{"compound": "L10 PdPt(101) surface", "space_group": "P4/mmm", "system": "6.8 Å thick film", "method": "GGA-PBE", "density of states within about 0.2 eV of the Fermi level [states/eV per atom]": 2.194}
{"compound": "B1 titanium monocarbide", "method": "GGA-PBEsol", "density of states within about 0.2 eV of the Fermi level [states/eV per atom]": 0.150, "mean Fermi velocity [10⁵ m/s]": 5.642}
{"compound": "ZrTiSi2(100) surface", "space_group": "Pmn21", "system": "7.4 Å thick film", "method": "GGA-PBEsol", "density of states within about 0.2 eV of the Fermi level [states/eV per atom]": 0.608}
{"compound": "Co", "space_group": "Fm-3m", "system": "(111) surface, 6.1 Å film", "method": "GGA-PBE", "density of states within about 0.2 eV of the Fermi level [states/eV per atom]": 1.280, "spin polarisation near the Fermi level [%]": -77.33, "largest spin moment on one atom [μB]": 1.768}